First-principles data

Q: What does r²SCAN+rVV10 give for the reaction Si-N + H2O → Si-OH + H-N of one molecule with one Si-N bond in amorphous SiOCN network in which 11% of the atoms are hydrogen (simulation cell Si₄₀O₄₀N₁₈C₁₀H₁₄) (at one 1.76 Å bond picked as typical, with the attacked Si bonded to 2 O and 2 N, and the leaving N to 3 Si at angles of 119° and 124° to the bond, in the product) (remark: the glass is a bond-switching model)?
A: The Si(attacked)–N(leaving) distance is 2.92 angstrom, the Si–O distance (attacked atom to the molecule's O) is 1.64 angstrom, the distance between the O of the molecule and the transferred H is 2.05 angstrom and the d(N_leaving–H_transferred) is 1.02 angstrom.

Task: estimate the r²SCAN+rVV10 result for the reaction Si-N + HF → Si-F + H-N of one molecule with one Si-N bond in hydrogenated amorphous silicon carbonitride (SiCN:H) with 39% H (modelled as Si36N22C28H54) (at one 1.73 Å bond picked as typical, with the attacked Si bonded to 1 H and 3 N, and the leaving N to 3 Si at angles of 100° and 131° to the bond, in the product) (remark: the glass is a bond-switching model; the attacked bond doesn't fully break).
Answer: Si(attacked)–N(leaving) distance 1.97 angstrom, Si–F distance (attacked atom to the molecule's F) 1.68 angstrom, distance between the F of the molecule and the transferred H 3.22 angstrom and d(N_leaving–H_transferred) 1.03 angstrom

Q: What does r²SCAN+rVV10 give for the reaction Si-N + H2 → Si-H + H-N of one molecule with one Si-N bond in Si₂N₂O glass (at one 1.73 Å bond picked as typical, with the attacked Si bonded to 1 O and 3 N, and the leaving N to 3 Si at angles of 86° and 119° to the bond, in the product) (remark: a learned potential made the glass; the attacked bond doesn't fully break)?
A: The Si(attacked)–N(leaving) distance is 2.01 angstrom, the Si(attacked)–H(attacking, from the molecule) distance is 1.44 angstrom, the internuclear distance r between the attacking and transferred H atoms of the molecule is 2.49 angstrom and the d(N_leaving–H_transferred) is 1.03 angstrom.

Task: estimate the r²SCAN+rVV10 result for the reaction Si-N + HF → Si-F + H-N of one molecule with one Si-N bond in amorphous Hf2Si2O5N2 (at one 1.68 Å bond picked as typical, with the attacked Si bonded to 3 O and 1 N, and the leaving N to 2 Si and 1 Hf at angles of 117° and 121° to the bond, in the product) (remark: a learned potential made the glass; other bonds change too; the molecule splits at another bond first).
Answer: Si(attacked)–N(leaving) distance 4.06 angstrom, Si–F distance (attacked atom to the molecule's F) 1.62 angstrom, distance between the F of the molecule and the transferred H 3.36 angstrom and d(N_leaving–H_transferred) 1.02 angstrom

Task: estimate the r²SCAN+rVV10 result for the reaction Si-N + NH3 → Si-NH2 + H-N of one molecule with one Si-N bond in amorphous Si3N4 (at one 1.84 Å bond picked as typical, with the attacked Si bonded to 4 N, and the leaving N to 3 Si at angles of 102° and 118° to the bond, with the molecule beside it, before it reacts) (remark: a learned potential made the glass; other bonds change too; the molecule is no longer intact at the start).
Answer: Si(attacked)–N(leaving) distance 3.18 angstrom, Si–N distance (attacked atom to the molecule's N) 1.78 angstrom, distance between the N of the molecule and the transferred H 1.04 angstrom and d(N_leaving–H_transferred) 2.59 angstrom